DFT results

compound, space group, system, functional, remark, formation energy [eV atom⁻¹]
BaSrMg2P2H2, P3m1, 2 + 2 superlattice, LDA, doubtful: it includes the strain energy of another functional's geometry, -0.9